First-principles data

r2SCAN meta-GGA predicts that In9Ir2Sr in #191 ((11-20)-plane biaxial strain: -2.4%) has a lattice strain perpendicular to the (11-20) planes of 2.212 %.
HSE06 hybrid DFT gives AlIn4P4As in #160 ((11-20)-plane biaxial strain: +2%) a lattice strain perpendicular to the (11-20) planes of -1.217 %.
r2SCAN meta-GGA predicts that Ru2B3 in P63/mmc (+2% biaxial strain in the (11-20) plane) has a lattice strain perpendicular to the (11-20) planes of -1.301 %.
r2SCAN meta-GGA gives NiAs-type IrSn in P63/mmc (+1.5% biaxial strain in the (11-20) plane) a lattice strain perpendicular to the (11-20) planes of -1.831 %.
r2SCAN meta-GGA gives Hg3MgSe3Te in #156 ((11-20)-plane biaxial strain: -1.5%) a lattice strain perpendicular to the (11-20) planes of 1.743 %.
DFT (PBEsol) gives Ce2O3 in P-3m1 (-4.5% biaxial strain in the (11-20) plane) a lattice strain perpendicular to the (11-20) planes of 4.687 %.
r2SCAN meta-GGA predicts that Al2Ti5C3 in #166 ((11-20)-plane biaxial strain: +2%) has a lattice strain perpendicular to the (11-20) planes of -0.732 %.
HSE06 hybrid DFT gives beta-Ge3N4 ((11-20)-plane biaxial strain: +1%) a lattice strain perpendicular to the (11-20) planes of -0.793 %.
HSE06 hybrid DFT gives Na2SrSe2 in P-3m1 (+2% biaxial strain in the (11-20) plane) a lattice strain perpendicular to the (11-20) planes of -1.353 %.
DFT (PBEsol) gives SiC in #156 ((11-20)-plane biaxial strain: -2%) a lattice strain perpendicular to the (11-20) planes of 0.763 %.
r2SCAN meta-GGA predicts that Nb2C in #164 ((11-20)-plane biaxial strain: -1%) has a lattice strain perpendicular to the (11-20) planes of 0.665 %.
r2SCAN meta-GGA predicts that Ni3W in #194 ((11-20)-plane biaxial strain: +3.6%) has a lattice strain perpendicular to the (11-20) planes of -2.472 %.
r2SCAN meta-GGA gives NiY2Ge3 in #191 ((11-20)-plane biaxial strain: -1.5%) a lattice strain perpendicular to the (11-20) planes of 0.817 %.
HSE06 hybrid DFT gives hexagonal WO3 in #191 ((11-20)-plane biaxial strain: +2%) a lattice strain perpendicular to the (11-20) planes of -0.614 %.
r2SCAN meta-GGA predicts that Sc4C2SbAs in #187 ((11-20)-plane biaxial strain: -1%) has a lattice strain perpendicular to the (11-20) planes of 0.997 %.
r2SCAN meta-GGA gives IrO3 in #167 ((11-20)-plane biaxial strain: +1%) a lattice strain perpendicular to the (11-20) planes of -0.420 %.
r2SCAN meta-GGA predicts that ε-Fe2N-type W2C ((11-20)-plane biaxial strain: +2%) has a lattice strain perpendicular to the (11-20) planes of -1.670 %.
HSE06+D3 gives AgCN in #160 ((11-20)-plane biaxial strain: -0.5%) a lattice strain perpendicular to the (11-20) planes of 0.706 %.
HSE06 hybrid DFT gives V2TiSrO8 in #164 ((11-20)-plane biaxial strain: +1.2%) a lattice strain perpendicular to the (11-20) planes of -0.877 %.
DFT (PBEsol) predicts that Pr2O3 in #164 ((11-20)-plane biaxial strain: -3.6%) has a lattice strain perpendicular to the (11-20) planes of 3.639 %.
r2SCAN meta-GGA predicts that Zr6Ge2N in #162 ((11-20)-plane biaxial strain: -1%) has a lattice strain perpendicular to the (11-20) planes of 1.238 %.
HSE06 hybrid DFT gives La2Cs2TeSe3 in #156 ((11-20)-plane biaxial strain: +1%) a lattice strain perpendicular to the (11-20) planes of -0.662 %.
HSE06 hybrid DFT predicts that WIn6O12 in #148 ((11-20)-plane biaxial strain: -0.75%) has a lattice strain perpendicular to the (11-20) planes of 0.785 %.
r2SCAN meta-GGA predicts that NaCl in #160 ((11-20)-plane biaxial strain: +1.5%) has a lattice strain perpendicular to the (11-20) planes of -1.996 %.